compound  space group  system  theory  remark  result
PdInBi  P63mc  -  AM05  -  volume 23.9 Å^3/atom
MoRu2Si  P4/mmm  -  r2SCAN+rVV10  -  density of electronic states g(E) within roughly 0.2 eV on either side of the Fermi level 0.544 states/eV per atom; average vF 5.496 10⁵ m/s
Zn2HgGe3As6  C2  -  HSEsol  -  density of electronic states g(E) within roughly 0.4 eV on either side of the Fermi level 0.050 states/eV per atom
Be2Zn3Se5  R3m  -  DFT (r2SCAN)  -  E_form -0.84 eV/atom
CaMgYZn  P4mm  -  LAK  doubtful  density of electronic states g(E) within roughly 0.2 eV on either side of the Fermi level 0.671 states/eV per atom
TiF  R-3m  3 GPa  r2SCAN+D3(BJ)  -  volume 12.4 Å^3/atom
HfRhCuSi2  I-4m2  -  DFT-PBEsol  -  lowest zone-centre optic mode frequency (negative when imaginary) 102.0 1/cm; basal-plane resistivity due to electron-phonon scattering at 300 K 33.58 μΩ-cm; phonon-induced electrical resistivity in the c direction at 300 K 27.31 μΩ-cm; electron-phonon mass enhancement parameter λ 0.343; electron mean free path λ (300 K) 6.365 nm
NaHgBiS4  I-4  -  DFT-PBEsol  -  E_form -0.19 eV/atom
Ca2MoO5  C2  3 GPa  DFT (r2SCAN)  -  lowest zone-centre optic mode frequency (negative when imaginary) 162.2 1/cm
FeCoNi2  P4/mmm  -1% biaxial strain in the (001) plane  r2SCAN+SOC  -  density of electronic states g(E) within roughly 0.2 eV on either side of the Fermi level 0.545 states/eV per atom; maximum local spin moment 2.991 μ_B; maximum on-site orbital magnetic moment (absolute value) 0.067 μ_B
Ba2AlNbO6  Fm-3m  -  hybrid DFT (HSE06)  -  calculated minimum direct band gap 4.463 eV
In3Al2Sb2As3  R3m  +1% uniaxial strain along [1-100]  hybrid DFT (HSE06)  -  calculated minimum direct band gap 0.184 eV; strain energy 0.814 meV/atom; σ (uniaxial, tension positive) 0.884 GPa